Computed values

a single Al adatom at an A step (with a square microfacet) of Re(0001)
functional: DFT-PBEsol
remark: the same calculation in r2SCAN+rVV10 missed its lab check on metal adatoms
step-foot adsorption energy, E_ads = E(slab+atom) − E(slab) − E(atom): -5.183 eV

isolated Co(ads) at step B (triangular microfacet) of Ti(0001)
functional: DFT-PBEsol
remark: the same calculation in r2SCAN+rVV10 missed its lab check on metal adatoms
step-foot adsorption energy, E_ads = E(slab+atom) − E(slab) − E(atom): -6.289 eV

In monomer at a close-packed step on Ta(110)
functional: DFT-PBEsol
remark: the same calculation in r2SCAN+rVV10 missed its lab check on metal adatoms
step-foot adsorption energy, E_ads = E(slab+atom) − E(slab) − E(atom): -3.850 eV

lone Rh adatom at a square-microfaceted A step on Os(0001)
functional: DFT-PBEsol
remark: the same calculation in r2SCAN+rVV10 missed its lab check on metal adatoms
step-foot adsorption energy, E_ads = E(slab+atom) − E(slab) − E(atom): -7.359 eV

Ti monomer at a close-packed step on Ag(100)
functional: r2SCAN+rVV10
remark: this method missed its lab check on metal adatoms; the adatom is metastable, as it's lower once it enters or rearranges the surface
step-foot adsorption energy, E_ads = E(slab+atom) − E(slab) − E(atom): -3.258 eV

isolated W(ads) at step B (triangular microfacet) of Cu(111)
functional: r2SCAN+rVV10
remark: this method missed its lab check on metal adatoms; the adatom is metastable, as it's lower once it enters or rearranges the surface; functionals disagree on its spin
step-foot adsorption energy, E_ads = E(slab+atom) − E(slab) − E(atom): -4.292 eV

a single Mg adatom at an A step (with a square microfacet) of Rh(111)
functional: r2SCAN+rVV10
remark: this method missed its lab check on metal adatoms; the slab's magnetism may be an artefact
step-foot adsorption energy, E_ads = E(slab+atom) − E(slab) − E(atom): -3.733 eV

lone Mg adatom at a square-microfaceted A step on Al(111)
functional: r2SCAN+rVV10
remark: this method missed its lab check on metal adatoms
step-foot adsorption energy, E_ads = E(slab+atom) − E(slab) − E(atom): -1.950 eV

isolated Cu(ads) at step B (triangular microfacet) of Zr(0001)
functional: DFT-PBEsol
remark: the same calculation in r2SCAN+rVV10 missed its lab check on metal adatoms
step-foot adsorption energy, E_ads = E(slab+atom) − E(slab) − E(atom): -4.245 eV

Pt monomer at a close-packed step on Ir(100)
functional: RPBE
remark: the same calculation in r2SCAN+rVV10 missed its lab check on metal adatoms
step-foot adsorption energy, E_ads = E(slab+atom) − E(slab) − E(atom): -5.242 eV

a single Cu adatom at an A step (with a square microfacet) of Pd(111)
functional: r2SCAN+rVV10
remark: this method missed its lab check on metal adatoms; the slab's magnetism may be an artefact
step-foot adsorption energy, E_ads = E(slab+atom) − E(slab) − E(atom): -4.088 eV

W monomer at a close-packed step on Pt(100)
functional: DFT-PBEsol
remark: the same calculation in r2SCAN+rVV10 missed its lab check on metal adatoms; the adatom is metastable, as it's lower once it enters or rearranges the surface
step-foot adsorption energy, E_ads = E(slab+atom) − E(slab) − E(atom): -8.793 eV

a single Mn adatom at a B step (with a triangular microfacet) of Mg(0001)
functional: DFT-PBEsol
remark: the same calculation in r2SCAN+rVV10 missed its lab check on metal adatoms
step-foot adsorption energy, E_ads = E(slab+atom) − E(slab) − E(atom): -2.542 eV

a single Ru adatom at a close-packed step of Ni(100)
functional: r2SCAN+rVV10
remark: this method missed its lab check on metal adatoms; the adatom is metastable, as it's lower once it enters or rearranges the surface
step-foot adsorption energy, E_ads = E(slab+atom) − E(slab) − E(atom): -5.705 eV

single Al adatom at a close-packed step of fcc Co(100)
functional: RPBE
remark: the same calculation in r2SCAN+rVV10 missed its lab check on metal adatoms
step-foot adsorption energy, E_ads = E(slab+atom) − E(slab) − E(atom): -4.007 eV

a single Fe adatom at an A step (with a square microfacet) of Ru(0001)
functional: RPBE
remark: the same calculation in r2SCAN+rVV10 missed its lab check on metal adatoms
step-foot adsorption energy, E_ads = E(slab+atom) − E(slab) − E(atom): -4.445 eV